According to r2SCAN, CdTe [F-43m] (in compression along [111], other stresses relaxed) (remark: past the first instability in r2SCAN) has a min. Cd-Te distance at max. stress (neighbors defined at zero strain) of 2.86 angstrom and a longest Cd-Te distance at maximum stress among pairs that are neighbours in the undeformed lattice of 2.92 angstrom.